Compound & Space group & Functional & Result \\
\hline
YAlTiO5 & Pbam & r²SCAN & mean atoms-in-molecules (AIM) basin volume for Y 12.2 Å3; mean atoms-in-molecules (AIM) basin volume for Al 3.1 Å3; mean atoms-in-molecules (AIM) basin volume for Ti 7.5 Å3; mean atoms-in-molecules (AIM) basin volume for O 12.9 Å3 \\
PrBr3 (praseodymium tribromide) & P63/m, no. 176 & r²SCAN+rVV10 & mean atoms-in-molecules (AIM) basin volume for Pr 19.4 Å3; mean atoms-in-molecules (AIM) basin volume for Br 32.7 Å3 \\
Cu2MgAlS4 & I-42m & r²SCAN & mean atoms-in-molecules (AIM) basin volume for Cu 13.7 Å3; mean atoms-in-molecules (AIM) basin volume for Mg 6.2 Å3; mean atoms-in-molecules (AIM) basin volume for Al 5.3 Å3; mean atoms-in-molecules (AIM) basin volume for S 28.9 Å3 \\
ZrGa2-type TiAl2 & - & r²SCAN & mean atoms-in-molecules (AIM) basin volume for Ti 12.5 Å3; mean atoms-in-molecules (AIM) basin volume for Al 17.3 Å3 \\
CeRhGa & Pnma, no. 62 & r²SCAN & mean atoms-in-molecules (AIM) basin volume for Ce 20.7 Å3; mean atoms-in-molecules (AIM) basin volume for Rh 21.8 Å3; mean atoms-in-molecules (AIM) basin volume for Ga 17.0 Å3 \\
NaHAt & P-1, no. 2 & r²SCAN+rVV10 & mean atoms-in-molecules (AIM) basin volume for Na 11.3 Å3; mean atoms-in-molecules (AIM) basin volume for H 9.4 Å3; mean atoms-in-molecules (AIM) basin volume for At 64.4 Å3 \\
SrIrAs2 & R-3m & r²SCAN & mean atoms-in-molecules (AIM) basin volume for Sr 18.5 Å3; mean atoms-in-molecules (AIM) basin volume for Ir 21.8 Å3; mean atoms-in-molecules (AIM) basin volume for As 22.2 Å3 \\
α-dialuminum trisulfide & - & r²SCAN & mean atoms-in-molecules (AIM) basin volume for Al 5.1 Å3; mean atoms-in-molecules (AIM) basin volume for S 32.2 Å3 \\